First-principles data

zinc-blende GeSi, Zn on the Ge site (Zn(Ge)), ordered approximant, net defect charge -2 e / PBEsol / isotropic on-site force constant of Zn: 9.4 eV/Å²